Compound	Symmetry	Case	Functional	Remark	Result
IGZO	#10	F in an interstitial position next to Al on the Ga site, Ga and Zn ordered in rows, charge 0, spin 1/2, about C1 symmetry, nucleus: Zn with 5 O at 1.96 to 2.20 Å, 2.2 Å from the atom with the most spin	r2SCAN on HSE06 geometries	-	CQ(⁶⁷Zn) -7.43 MHz; site spin magnetisation (Voronoi-cell integration) 0.007 electrons
low-cristobalite SiO2 (101) facet terminated by single silanols at 4.9/nm²	-	C atom (in a molecule with no bond to the surface; bonded to 3 H and C) of intact adsorbed EtCOOH, adsorbate coverage of 0.61 per nm²	PBEsol ΔSCF on r2SCAN+rVV10 geometries	not checked against measurements	core-level C 1s binding-energy shift (relative to C bonded to 3 H and C in gaseous EtCOOH) -0.38 eV